DFT results

gas-phase oxidative addition Ru(PhEt) + Cl2 → Ru(PhEt)Cl2, PhEt: ethylbenzene; ωB97X-D3(BJ); d(Cl–Cl) of the cleaved bond in the product: 3.25 Å; Mayer BO of the ruptured Cl-Cl bond at the product geometry: 0.00; shorter new Ru-Cl bond length in the product: 2.28 Å; Mayer bond order of the shorter newly formed Ru-Cl bond in the product: 0.90; product-state d(Ru–Cl) for the longer new bond: 2.29 Å; MBO(Ru-Cl), longer new bond, product: 0.88